Calculated properties

gas-phase dissociative ionization e⁻ + InMe2(GeH3) → InMe(GeH3)⁺ + CH3 + 2 e⁻; CCSD(T)//ωB97X-D3(BJ) (remark: not checked against measurements); thermochemical threshold energy at 0 K: 8.61 eV
gas-phase ion-pair formation e⁻ + SnH2(thf) → SnH2⁻ + THF⁺ + e⁻, thf: tetrahydrofuran; PBE0-D3(BJ)//ωB97X-D3(BJ) (remark: not checked against measurements); thermochemical threshold energy at 0 K: 8.52 eV
gas-phase dissociative ionization e⁻ + MoO2Me → Mo(O)Me⁺ + O + 2 e⁻; ωB97M-V//ωB97X-D3(BJ) (remark: not checked against measurements); thermochemical threshold energy at 0 K: 13.88 eV
gas-phase dissociative ionization e⁻ + SnCl3(OiPr) → SnCl3 + OiPr⁺ (rearranged) + 2 e⁻; ωB97M-V//ωB97X-D3(BJ) (remark: not checked against measurements); thermochemical threshold energy at 0 K: 8.71 eV
gas-phase ion-pair formation e⁻ + CuCp(NMe3) → CuCp⁻ + NMe3⁺ + e⁻; PBE0-D3(BJ)//ωB97X-D3(BJ) (remark: not checked against measurements; a structure keeps a stray imaginary mode); thermochemical threshold energy at 0 K: 8.23 eV
gas-phase dissociative electron attachment e⁻ + MoO2(OEt) → MoO(OEt)⁻ + O; r2SCAN-D4//ωB97X-D3(BJ) (remark: not checked against measurements); thermochemical threshold energy at 0 K: 5.82 eV
gas-phase DEA reaction NbF5(C2H4) + e⁻ → NbF4(C2H4) + F⁻; r2SCAN-D4//ωB97X-D3(BJ) (remark: not checked against measurements); thermochemical threshold energy at 0 K: 1.91 eV
gas-phase ion-pair formation e⁻ + SiF3(OiPr) → SiF3⁻ + OiPr⁺ (rearranged) + e⁻; CCSD(T)//ωB97X-D3(BJ) (remark: not checked against measurements); thermochemical threshold energy at 0 K: 8.86 eV
electron-impact fragmentation of RhBr(CO)2 gas into the anion RhBr(CO)⁻ and the cation CO⁺; CCSD(T)//ωB97X-D3(BJ) (remark: not checked against measurements); thermochemical threshold energy at 0 K: 12.95 eV
gas-phase dissociative ionization e⁻ + TiCl3(NEt2) → TiCl2(NEt2) + Cl⁺ + 2 e⁻; r2SCAN-D4//ωB97X-D3(BJ) (remark: not checked against measurements); thermochemical threshold energy at 0 K: 17.45 eV
electron-impact fragmentation of NH2 gas into the cation NH⁺ and the atomic anion H⁻; B2GP-PLYP-D3(BJ)//ωB97X-D3(BJ) (remark: not checked against measurements; a ground state's spin is unsure); thermochemical threshold energy at 0 K: 16.90 eV
gas-phase dissociative ionization e⁻ + SnH3(NMe2) → SnH2(NMe2) + H⁺ + 2 e⁻; r2SCAN-D4//ωB97X-D3(BJ) (remark: not checked against measurements); thermochemical threshold energy at 0 K: 16.39 eV